{"formula": "SrLaInSeS3", "sg": "Pnma", "xc": "r²SCAN+rVV10", "density [g cm⁻³]": 4.86, "energy of cohesion [eV atom⁻¹]": 4.80}
{"formula": "Hf8Tl3Pb3B4Bi2", "sg": "P-6m2", "xc": "r²SCAN+rVV10", "volume per atom [Å^3/atom]": 21.6}
{"formula": "Rb2GdLuO4", "sg": "P2/m", "xc": "r²SCAN+rVV10", "K0 [GPa]": 92}
{"formula": "pseudowollastonite-type strontium metagermanate", "sg": "C2/c", "xc": "r²SCAN+rVV10, averaged at 300 K", "⟨mh*⟩ [m₀]": 4.26}
{"formula": "MnFe3AuN4", "sg": "R3m", "xc": "r²SCAN", "density [g cm⁻³]": 7.52, "energy of cohesion [eV atom⁻¹]": 4.54, "D(EF) [per eV per atom]": 0.305}
{"formula": "Ca3Cu2Al2O5S2", "sg": "I4/mmm", "xc": "r²SCAN", "density [g cm⁻³]": 4.21, "formation energy with respect to competing phases [meV/atom]": 23, "energy of cohesion [eV atom⁻¹]": 5.46}
{"formula": "V3Ni13Zn2", "sg": "Cmmm", "xc": "r²SCAN", "shear modulus G [GPa]": 91, "elastic modulus (E) [GPa]": 240}
{"formula": "Sc7Hf12TiMo4N24H", "sg": "P1", "case": "NSP calculation", "xc": "r²SCAN", "density [g cm⁻³]": 9.92, "energy of cohesion [eV atom⁻¹]": 6.82, "D(EF) [per eV per atom]": 0.019}
{"formula": "Gd10Lu3Sc3O24", "sg": "P-1", "xc": "r²SCAN", "computed band gap [eV]": 4.30}
{"formula": "ZnMoN2(10-13)", "sg": "P6_3mc", "xc": "r²SCAN", "remark": "may be polar", "γ_surf [J/m2]": 2.13}
{"formula": "MnThGeO6", "sg": "P312", "xc": "r²SCAN", "volume per atom [Å^3/atom]": 11.9}
{"formula": "CeY11Co35GaB24", "sg": "Amm2", "xc": "r²SCAN", "remark": "the magnetic order is undecided", "maximum local magnetic moment [μ_B]": 0.79, "saturation magnetic polarisation Js [T]": 0.01, "abs(P(EF)) [%]": 4}
{"formula": "Ba2TcO5", "sg": "Pnma", "xc": "r²SCAN", "volume per atom [Å^3/atom]": 15.1}
{"formula": "GaTaW8Se3S15", "sg": "P3m1", "xc": "HSE", "computed band gap [eV]": 1.89}
{"formula": "Sc2PbC MAX phase(0001)", "xc": "r²SCAN", "γ_surf [J/m2]": 1.51}
{"formula": "elemental mercury", "sg": "Fm-3m", "expt.": "Hg (solid): band gap = 0 eV (a metal, no gap)", "xc": "r²SCAN+rVV10", "computed band gap [eV]": 0.00}